Computed values

Calculations on the gas-phase ion-pair formation e⁻ + Ru(CO)4(py) → Ru(CO)3(py)⁻ + CO⁺ + e⁻ (py: pyridine) with r2SCAN-D4//ωB97X-D3(BJ) (remark: not checked against measurements) yield an E_th (thermochemical, 0 K) of 13.85 eV.

With PW6B95-D3(BJ)//ωB97X-D3(BJ), we obtain for the gas-phase abstraction Al(N(CH3)2)3 + Br → Al(CH3NCH2)(N(CH3)2)2 + HBr a H(products) − H(reactants) at 298 K of 9.9 kJ mol⁻¹.

Calculations on N_O-V_O in c-In2O3 (net spin 1 μB at charge +2 and 0 μB at charge +1, in a metastable form at charge +1) with DD-r2SCAN (remark: one charge is never the lowest (negative U); the host also self-traps holes; such values missed their lab check) yield an E_em^vert (h⁺ capture, initial q = +1) of 0.77 eV and a vertical photoionisation energy for hole release from charge state +2 of 2.90 eV.

Calculations on the reaction Ge-S + H2S → Ge-SH + H-S of one molecule with one Ge-S bond in non-crystalline GeS2 (at one 2.42 Å bond picked for a low product, with the attacked Ge bonded to 2 S, and the leaving S to 2 Ge at an angle of 89° to the bond) with rev-vdW-DF2 on r2SCAN+rVV10 geometries (remark: not checked against measurements; a learned potential made the glass) yield a reactant complex energy with respect to the isolated molecule and the empty glass of 0.40 eV.

Calculations on H-covered GaAs(110) at a coverage of 11.8 H atoms/nm², starting from the clean surface (1.35 nm² cell) with r2SCAN+rVV10 (remark: a rebuilt layer, which a real surface needn't reach; from a provisional projection) yield a pre-modification ⟨ICOHP(Ga–As)⟩ over unbroken backbonds of outward-displaced surface Ga coordinated by 2 added H of -5.55 eV and an average ICOHP(Ga–As) after modification over the back bonds that remain intact for a lifted surface Ga bound to 2 added H of -4.34 eV.

Calculations on Cu_Mg in MgO (Fm-3m) (net spin 1 μB at charge 0 and 0 μB at charge -1) with HISS (remark: such values missed their lab check) yield a photoluminescence linewidth at 0 K for recombination of a conduction-band electron with the defect in charge state 0 of 0.78 eV and a photoluminescence linewidth at 0 K for recombination of a valence-band hole with the defect in charge state -1 of 0.74 eV.

Calculations on a single Ru adatom on Cu(111) under 1.5% of biaxial compression with transition-state theory on PBEsol with r2SCAN+rVV10's prefactor (remark: not checked against measurements; only a scale, as the barrier is under 3 kT) yield a site-to-site jump frequency per path along the easiest direction at 25 °C of 6.8e+11 s⁻¹, a site-to-site jump frequency per path along the easiest direction at 100 °C of 8.3e+11 s⁻¹, a site-to-site jump frequency per path along the easiest direction at 250 °C of 1e+12 s⁻¹ and a site-to-site jump frequency per path along the easiest direction at 400 °C of 1.2e+12 s⁻¹.

With RPBE//rev-vdW-DF2, we obtain for the reaction Si3H8* → SiH3SiH2* + SiH3* on Si-terminated PtSi(011) (axes b < a < c) precovered with 6.3 Cl per nm² (1.58 nm² cell) (remark: the surface itself rearranges) an activation barrier for the back reaction starting from separately adsorbed products of 1.64 eV.

Calculations on the reaction Ga* + iPrOH(g) → Ga(OiPr)* + H* (on O) at a top Ga atom (originally bonded to 3 O) on β-Ga2O3 (010), clean surface (1.37 nm² cell) with HSE06-D3(BJ)//r2SCAN+rVV10 (remark: not checked against measurements; a state may be metastable; the surface is metastable, as it has a lower form) yield a reaction energy ΔE for taking up the ligand of -3.26 eV.

Calculations on B on Al's site next to interstitial H in wurtzite AlN (P63mc) (net spin 1 μB at charge 0 and 0 μB at charge -1, in a metastable form at charge 0) with r2SCAN (remark: one charge is never the lowest (negative U); such barriers missed their lab check, and real ones can be far lower) yield a classical activation energy for electron capture at charge 0, from the CC diagram of 2.37 eV, a classical activation energy for hole capture at charge -1, from the CC diagram of 0.23 eV and a Marcus hole-capture barrier, q = -1 of 0.11 eV.

With r2SCAN-D4/SMD//B3LYP-D4, we obtain for Si-Si bond cleavage by aqueous HF in the Si(OH)3-Si(SiH3)(GeH3)2 cluster model of SiGe (3 further explicit waters, etchant at 1 mol/L, associative path) (remark: this method missed its lab check) a ΔG of the reactant complex vs. separated reactants (25 °C) of 7.1 kJ mol⁻¹, a Gibbs free energy of the first transition state (Si-F bond formation and H transfer) relative to the separated reactants at 25 °C of 49.2 kJ mol⁻¹, a ΔG(INT1, adduct) at 25 °C relative to separated reactants of 30.8 kJ mol⁻¹, a Gibbs free energy of TS2 (Si–Si bond cleavage) relative to the separated reactants at 25 °C of 50.1 kJ mol⁻¹, a Gibbs free energy of the second intermediate (bond cleaved, new group on the central atom) relative to the separated reactants at 25 °C of 28.0 kJ mol⁻¹ and a Gibbs free energy of the product complex relative to the separated reactants at 25 °C of -92.8 kJ mol⁻¹.

Calculations on Ca_Zr-Ti_Zr in monoclinic ZrO2 (charge -1, spin 1/2, about C1 symmetry) with HSE06 (remark: this charge is never the stable one) yield a spin population summed over all Ca atoms of 0.01 electrons, a spin population summed over all O atoms of 1.04 electrons, a spin population summed over all Ti atoms of -0.02 electrons and a spin population summed over all Zr atoms of -0.03 electrons.

With r2SCAN ΔSCF on r2SCAN+rVV10 geometries, we obtain for a surface O atom (bonded to 4 La; 1.1 Å below the adsorbate-free surface's top heavy atom) beside reacted SiH2I2 (split into H2ISi (on La and O) and I (on La)) on hexagonal La2O3 with a bare (0001) surface (coverage 0.83 per nm²) (remark: its lab check passed, but had no case like this; the substrate's O line converged slowly; other products may be lower) an initial-state component of the O 1s binding energy shift with respect to the substrate line of -0.40 eV.

With r2SCAN+rVV10, we obtain for the reaction Te-O + NH3 → Te-NH2 + H-O of one molecule with one Te-O bond in non-crystalline TeO2 (at one 1.99 Å bond picked as typical, with the attacked Te bonded to 4 O, and the leaving O to 2 Te at an angle of 123° to the bond) (remark: this method missed its lab check on reaction energies; a learned potential made the glass; other bonds change too; the attacked bond doesn't fully break) a reaction energy relative to the gas-phase molecule and the pristine glass (negative = exothermic) of 0.70 eV.

Calculations on perovskite BaTiO3:K,Ta with 2 K_Ba and 2 Ta_Ti per 8 formula units (one quasi-random cell, stress-free, space group Cm, pseudocubic axes a ≤ b ≤ c) with PBEsol (remark: the same calculation in r2SCAN+rVV10 missed its lab check; the cell is polar, so this may be a frozen ferroelectric's response) yield a frequency of the soft mode polarized along a of 153 1/cm, a frequency of the soft mode polarized along b of 153 1/cm, a polar soft-mode frequency ω_SM along c of 165 1/cm, a fraction of the a-axis ionic permittivity due to the soft mode of 0.16, a fraction of the b-axis ionic permittivity due to the soft mode of 0.16 and a proportion of the ionic dielectric response along c arising from the soft phonon of 0.36.

Calculations on GaSb (F-43m) (in tension along [221], other stresses relaxed) with PBEsol yield a true stress at 1% tensile strain of 0.87 GPa, a true stress at 2.5% tensile strain of 2.12 GPa, a true stress at 5% tensile strain of 3.97 GPa, a true stress at 7.5% tensile strain of 5.57 GPa, a true stress at 10% tensile strain of 6.91 GPa and a true stress at 12.5% tensile strain of 7.90 GPa.

Calculations on the reaction AlH(CH3)2* → AlH(CH3)* + CH3* on Al/Cu-terminated θ-CuAl2(101) with r2SCAN+rVV10//rev-vdW-DF2 (remark: this method puts whole depositions too far uphill) yield a reaction energy at infinite separation of the adsorbed species of -0.07 eV.

Calculations on the reaction 1/2 S2(g) → S(surface) on Si–Co–Si-terminated CoSi2(111) dosed from the pristine state to 3.6 adsorbed S per nm² (1.10 nm² cell) with r2SCAN+rVV10 (remark: not checked against measurements; a rebuilt layer, which a real surface needn't reach) yield a mean differential reaction energy over the range from zero to this coverage of -2.11 eV and an avg. reaction energy, initial coverage 0.9 nm⁻², final coverage as stated of -2.13 eV.

Calculations on the reaction 1/2 F2(g) → F(surface) on F-covered HfN(100) at a coverage of 4.9 F atoms/nm², starting from the clean surface (0.81 nm² cell) with RPBE//r2SCAN+rVV10 (remark: not checked against measurements; r2SCAN+rVV10's magnetism here may be an artefact) yield a mean differential reaction energy over the range from zero to this coverage of -4.92 eV and an avg. reaction energy, initial coverage 2.5 nm⁻², final coverage as stated of -4.88 eV.

With PBEsol, we obtain for tin atoms randomly occupying molybdenum lattice sites in Mo (Im-3m) (6.0 per 100 lattice sites) a closest Sn···Sn contact of 2.87 angstrom, a minimum Sn–Mo nearest-neighbor distance of 2.69 angstrom and a closest Mo···Mo contact of 2.56 angstrom.

Calculations on an O atom (bonded to 2 In and 1 Ga; 3.07 Å from the defect) at an O vacancy (charge +2; the missing O was bonded to 4 In; nearest metals In at 2.3 Å, In at 2.4 Å, In at 2.5 Å, In at 2.8 Å and In at 3.0 Å) in amorphous In-Ga oxide (In:Ga = 2:1) with r2SCAN (remark: not checked against measurements; a learned potential made the glass; without the cell's charged background, about 0.2 eV higher per unit of positive charge; with the core hole its sign may differ) yield an initial-state oxygen 1s core-electron binding energy minus its mean value in the film without defects of -0.04 eV and an initial-state chemical shift of the O 1s XPS binding energy from the same atom's defect-free value of 0.42 eV.

Calculations on the reaction AlCl3* + N2H4(g) → AlCl3(N2H4)* at a top Al atom (originally bonded to 3 O) on clean α-Al2O3(0001) (1.37 nm² cell) with ωB97M-V//r2SCAN+rVV10 (remark: not checked against measurements; a state may be metastable) yield a reaction energy ΔE for taking up the ligand of 1.01 eV.

With optB86b-vdW on r2SCAN geometries, we obtain for Ir diffusing by the vacancy mechanism in WC (P-6m2) (on C's site, paired with a vacancy of C) (remark: the same calculation in r2SCAN missed its lab check) an activation energy of diffusion at a fixed vacancy concentration of 2.53 eV.

Calculations on a shorted MIM capacitor with a wurtzite Al0.67Sc0.33N(0001) dielectric and W(110) electrodes (8 cation planes thick, ordered alloy with zigzag chains of the rarer cation, bcc W strained to fit the film, abrupt single-domain model, with 2/3 N added for each outermost cation at its top interface, at the bottom electrode) with TASK on r2SCAN+rVV10 geometries (remark: the same calculation in r2SCAN+rVV10 missed its lab check; an electrode reconstructed; includes any change in the interface's bonding) yield a Δφ_Bn on switching P from pointing toward the electrode to pointing away from it of -0.56 eV.

Calculations on an H atom (neighbours Ga at 1.68 Å (which has 3 O), Ga at 1.98 Å (3 O); nearest O at 2.64 and 2.79 Å) at an O vacancy holding one H (charge 0; as H on metal; the missing O was bonded to 1 In and 2 Ga; nearest metals Ga at 1.8 Å, Ga at 2.2 Å, In at 2.4 Å, In at 3.2 Å and In at 3.7 Å) in a-InGaZnO4 obtained at a quenching rate of 3 K ps⁻¹ with LAK on r2SCAN geometries (remark: a learned potential made the glass; it may ionize in a larger cell; this form is never the stable one in HSE06) yield a s-orbital spin population in the atom's PAW sphere of 0.002 electrons.

With r2SCAN molecular dynamics, we obtain for the recoil ejection of HfBr from the surface of OH-covered amorphous HfO2 (6.7 nm⁻²) whose OH was then replaced by Br at 1.7 nm⁻² (kick along the outward normal to the group HfBr as a whole, which has 5 Hf-O bonds to the surface and whose Hf lies 2.58 Å below the highest atom, 1.19 nm² cell at 0 K, one trajectory after a recoil of 16.45 eV, the departing fragment being the kicked atoms with any ligands that hung on them, less any that have broken away) (remark: may be off, as the trajectory didn't conserve energy well; a learned potential made the glass) a m_sph of the departing fragment at t = 172.28 fs of 0.00 μ_B, a m_sph of the departing fragment at t = 223.28 fs of 0.00 μ_B, a m_sph of the departing fragment at t = 271.28 fs of 0.00 μ_B and a m_sph of the departing fragment at t = 323.1 fs of 0.01 μ_B.

With HSE06, we obtain for interstitial H near the interface of HfSiO4 on Si(001) (7.9 Å into the Si from interface 2, the lower (001) face of Si against HfSiO4, bonded to 2 Si at charge +1, bonded to 1 Si at charge -1) (remark: one site in one model; a metastable level; this method missed its lab check) an ε(+1/0) − E_VBM, Si of 0.83 eV, a depth of the (+1/0) transition level below the Si conduction band edge of 0.30 eV, an E(+1/0) − E_V, with E_V of amorphous HfSiO4 of 4.08 eV, a thermodynamic transition level (+1/0), energy below the conduction band minimum of amorphous HfSiO4 of 1.82 eV, an ε(0/-1) − E_VBM, Si of 0.73 eV and a depth of the (0/-1) transition level below the Si conduction band edge of 0.40 eV.

With r2SCAN, we obtain for the reconfigured defect derived from C substituting for Ir in Al3Ir (P6_3/mmc) (remark: the lattice has imaginary phonons in one or more functionals; a host atom left its site as it relaxed; may depend on the cell's size) a relaxation volume in a 192-site supercell of 5.9 Å^3, a nearest defect atom–Al distance of 2.01 angstrom and a C distance from the center of its starting site of 1.93 angstrom.

Calculations on the reaction H2* → 2 H* on Si-terminated C54-TiSi2(111) precovered with 17.6 H per nm² (1.36 nm² cell) with r2SCAN+rVV10//rev-vdW-DF2 (remark: the same calculation in rev-vdW-DF2 missed its lab check on clean surfaces' barriers; the layer has a lower arrangement that the search missed; the barrier may be too high, as the path starts above the reactants' lowest state; the surface itself rearranges; the layer rearranges into a higher form than its reference, and a lower one may exist; the search may have missed a lower arrangement of the layer; may include a further rebuilding of the surface; DFT didn't follow the whole path) yield an energy of the activated complex relative to the reactant in the gas phase of 0.52 eV.

With DD-r2SCAN, we obtain for Mg_Ga-V_Ga in alpha-GaN (net spin 2 μB at charge +2 and 1 μB at charge +1) (remark: the same atoms are lower as another defect) a mass-weighted lattice relaxation ΔQ between the +2 and +1 charge states of 2.01 amu^½ Å and a largest atomic displacement between the +2 and +1 charge states of 0.20 angstrom.

With rev-vdW-DF2, we obtain for the splitting of surface-bound SiH2I2 into surface-bound SiHI2 and H on the Ni/Si-terminated (111) face of NiSi already carrying 7.8 adsorbed nickel atoms per square nanometer (1.16 nm² cell) (remark: this method missed its lab check on clean surfaces' barriers; the surface itself rearranges; an adsorbate has partly split; an adsorbed state may be short-lived; it may split as it lands; the path may rise further; only an estimate, as no saddle converged; further bonds break past the saddle; the top lies below the separated reactants or products) an E_a from the adsorbed reactant of 0.01 eV.

With PBEsol, we obtain for an iridium adatom on vanadium (110) (remark: the same calculation in r2SCAN+rVV10 missed its lab check on barriers) a minimum activation energy for surface diffusion by hopping of 0.480 eV.